Calculated properties

a-InGaZnO₄ (low density, 5.24 g/cc), Zn atom (bonded to 4 O at 1.93 to 1.99 Å), defect-free, quenched sample 1; LAK on r2SCAN geometries (remark: such values missed their lab check; a learned potential made the glass); quadrupole coupling C_Q of ⁶⁷Zn 11.6 MHz
CH3C(O)CHCCH2 adsorbed on Al/Sc-terminated Al3Sc(111); optB88-vdW//rev-vdW-DF2 (remark: the same calculation in rev-vdW-DF2 missed its lab check on binding energies); harmonic free energy of adsorption at 10 Pa (200 °C) -1.81 eV; harmonic free energy of adsorption at 10 Pa (300 °C) -1.50 eV; harmonic free energy of adsorption at 10 Pa (400 °C) -1.19 eV
amorphous ternary oxide containing indium and gallium in a mole ratio of 1 to 1, Ga atom (bonded to 5 O at 1.84 to 2.06 Å), defect-free, quenched sample 2; HSE06 on r2SCAN geometries (remark: such values missed their lab check; a learned potential made the glass); quadrupole coupling C_Q of ⁷¹Ga 25.4 MHz
Ge–H bond cleavage in Ge(OH)₃-H by H2O in aqueous solution, 3 further explicit waters, in pure water, associative path; ωB97M-V/C-PCM//B3LYP-D4 (remark: this method missed its lab check); Gibbs energy of the reactant complex relative to the separated reactants (25 °C) 10.7 kJ/mol; Gibbs energy of the intermediate relative to the separated reactants (adduct, 25 °C) 82.0 kJ/mol; Gibbs energy of the second transition state relative to the separated reactants (Ge-H breaks and H transfer, 25 °C) 143.6 kJ/mol; Gibbs energy of the product complex relative to the separated reactants (25 °C) -0.4 kJ/mol